First-principles data

According to r2SCAN, PdSbF₆ (Fm3̄m, #225) has a CIELAB lightness of 16, an a* value of 8, a b* (CIELAB color) of -20 and a chroma C* of 21.
At the r2SCAN level, Ru₃AlGe₂ (P4/mmm, #123) shows a wavelength of the dip in reflectivity of 740 nm and a reflectivity at the dip of 30 %.
According to r2SCAN, Sc2MnAlC (P4/mmm) has a mean Bader basin volume V_Bader of Sc of 11.2 Å³, a mean Bader basin volume V_Bader of Mn of 15.7 Å³, a mean Bader basin volume V_Bader of Al of 27.9 Å³ and a mean Bader basin volume V_Bader of C of 14.4 Å³.
At the r2SCAN level, CrMnFeAs (F-43m) shows a 3d-projected electron count per Cr site in the occupied bands of 5.2, a band center ε_3d − EF of occupied Cr states of -2.92 eV, a 3d-projected electron count per Mn site in the occupied bands of 5.7, a band center ε_3d − EF of occupied Mn states of -2.91 eV, a 3d-projected electron count per Fe site in the occupied bands of 7.0 and a band center ε_3d − EF of occupied Fe states of -1.96 eV.
At the r2SCAN level, Ca₂Ir₃CuGe₄ (P4̄m2, #115) shows a CIELAB lightness of 80, an a* value of 7, a b* (CIELAB color) of 10 and a chroma C* of 12.
According to r²SCAN+U, ZnCoF₄ (C2/c, #15) has an electric field gradient Vzz at Zn of -3.50 ×10²¹ V/m², a quadrupole asymmetry parameter for zinc of 0.49, an unsigned quadrupole coupling constant (QCC) of Zn of 10.3 MHz, a highest zero-field quadrupole resonance frequency of the Zn nuclei of 2.97 MHz, an electric field gradient Vzz at Co of 6.43 ×10²¹ V/m² and a quadrupole asymmetry parameter for cobalt of 0.42.
According to r2SCAN, Zr2CuAu3Al2 (P3m1) has a stiffness coefficient c11 of 221 GPa, a stiffness coefficient c12 of 114 GPa, a stiffness coefficient c13 of 105 GPa, a stiffness coefficient c33 of 225 GPa, a stiffness coefficient c44 of 61.0 GPa and a stiffness coefficient c14 of -0.9 GPa.
At the r²SCAN+rVV10 level, BaSrAsCl (R3m) shows an effective mass of electrons of 0.47 m0.
At the r2SCAN level, Y₂Bi₂O₇ (Fd3̄m, #227) shows a plasma energy of 1.30 eV, an rms electron group velocity at EF of 1.24 ×10⁵ m/s, a bulk resistivity × electron mean free path of 38.8 ×10⁻¹⁶ Ω m² and a charge-current spin polarization Pj of 28 %.
At the r2SCAN level, Li3SrMnN3 (R-3) shows an electron DOS effective mass of 5.4 m0, an effective density of states at the conduction band edge at 300 K of 3.2e+20 cm⁻³, an E(next same-spin CB) − E(lowest CB) of 0.07 eV, an effective mass of a hole (m*h) of 6.4 m0, a hole density-of-states effective mass of 13 m0 and a hole effective density of states (Nv) at 300 K of 1.2e+21 cm⁻³.
At the r2SCAN level, AgNiTe (F4̄3m, #216) shows a mean Bader basin volume V_Bader of Ag of 18.3 Å³, a mean Bader basin volume V_Bader of Ni of 12.5 Å³ and a mean Bader basin volume V_Bader of Te of 26.0 Å³.
At the r2SCAN level, NiAu₁₄In (Amm2, #38) shows a g(EF) of 0.33 per eV per atom.